tetragonal indium(III) phosphate (InPO₄) [I4₁/amd]
functional: DFT-r2SCAN
high-frequency dielectric constant ε_∞ (r2SCAN): 3.24

orthorhombic strontium zinc oxide (SrZnO₂) [Pnma]
functional: DFT-r2SCAN
high-frequency dielectric constant ε_∞ (r2SCAN): 3.89

B17PN18 [P3m1]
functional: DFT-r2SCAN
high-frequency dielectric constant ε_∞ (r2SCAN): 3.63

orthorhombic gallium sesquisulfide (Ga₂S₃) [C222₁]
functional: DFT-r2SCAN
high-frequency dielectric constant ε_∞ (r2SCAN): 5.77
measured: Ga2S3 (γ, F-43m): electronic permittivity = 5.8 (298 K, infrared reflectivity)

monoclinic hafnium trisulfide (HfS₃) [P2₁/m]
functional: DFT-r2SCAN
high-frequency dielectric constant ε_∞ (r2SCAN): 6.80

tetragonal BaCaBe₄N₄ [P4/nbm]
functional: DFT-r2SCAN
high-frequency dielectric constant ε_∞ (r2SCAN): 5.01

hexagonal actinium triiodide (AcI₃) [P6₃/mmc]
functional: DFT-r2SCAN
high-frequency dielectric constant ε_∞ (r2SCAN): 3.36

monoclinic GeSiB₅ [P2₁/c]
functional: DFT-r2SCAN
high-frequency dielectric constant ε_∞ (r2SCAN): 9.02

(NO2)8(PClF5)(PF6)7 [Amm2]
functional: DFT-r2SCAN
high-frequency dielectric constant ε_∞ (r2SCAN): 1.92

monoclinic Ag₃Al₅S₉ [C2]
functional: DFT-r2SCAN
high-frequency dielectric constant ε_∞ (r2SCAN): 5.17

monoclinic Li₂CaMgAl₂N₄ [Pc]
functional: DFT-r2SCAN
high-frequency dielectric constant ε_∞ (r2SCAN): 4.68

trigonal LiMgAlO₃ [P3₁12]
functional: DFT-r2SCAN
high-frequency dielectric constant ε_∞ (r2SCAN): 3.01

monoclinic Li₂TbYTe₄ [P2/m]
functional: DFT-r2SCAN
high-frequency dielectric constant ε_∞ (r2SCAN): 7.97

wurtzite aluminium phosphide
functional: DFT-r2SCAN
high-frequency dielectric constant ε_∞ (r2SCAN): 7.38
measured: AlP (F-43m): electronic permittivity = 7.54

Sr5O4Te [Cmmm]
functional: DFT-r2SCAN
high-frequency dielectric constant ε_∞ (r2SCAN): 3.95

monoclinic SrBiO₃
functional: DFT-r2SCAN
high-frequency dielectric constant ε_∞ (r2SCAN): 6.99